Calculations on an O atom (bonded to 3 Ga; 3.77 Å from the defect) at an O vacancy (charge +2; the missing O was bonded to 2 In and 1 Zn; nearest metals In at 2.0 Å, In at 2.1 Å, Zn at 2.8 Å, Zn at 3.5 Å and Ga at 3.6 Å) in amorphous InGaZnO4 with r2SCAN (remark: not checked against measurements; a learned potential made the glass; includes a lasting rearrangement of the glass; without the cell's charged background, about 0.2 eV higher per unit of positive charge; with the core hole its sign may differ) yield an initial-state O 1s binding-energy shift (relative to its element's mean in the defect-free film) of 0.82 eV and an initial-state O 1s binding-energy shift (relative to the same atom without the defect) of 0.09 eV.